compound; symmetry; case; functional; remark; bulk modulus [GPa]
Ca3 Pt2 Sr2; C2/m; -; r²SCAN; -; 30
CoPd2Ni9; I4/mmm; I4/mmm order with 67% unlike pairs; EAM (force field); -; 169
Li1 Mn2 P2 Yb1; P-3m1; -; GGA-PBEsol; "not the ground state; doubtful"; 126
ordered TaPtSe2.5Te1.5; P3m1; -; rVV10; -; 41
Cd4 S6 Se1 Zn3; R3m; -; Stillinger-Weber (force field); -; 74
Cd2 In1 O6 Ta1; R3; -; PET-OMat-S (machine-learned potential); -; 151
ordered AlP0.25As0.75; Amm2; -; GFN1-xTB (tight binding); -; 68
Al4 Cu1 Ir2; R-3m; -; PET-OMAD-S (machine-learned potential); -; 157